Calculated properties

4H-carborundum, Mo_i, 4H polytype, charge +1, spin 1/2, about C3v symmetry, nucleus: C with 4 Si at 1.88 to 1.99 Å and 1 Mo at 2.31 Å, 2.31 Å from the atom with the most spin, mean of 3 alike by HSE06 → isotropic ¹³C hyperfine coupling a -5.36 MHz, axial ¹³C hyperfine coupling b (A∥ = a + 2b) 0.37 MHz, net spin on the atom (in its Voronoi cell) 0.006 electrons, net s spin on the atom (in its PAW sphere) -0.001 electrons, net p spin on the atom (in its PAW sphere) -0.004 electrons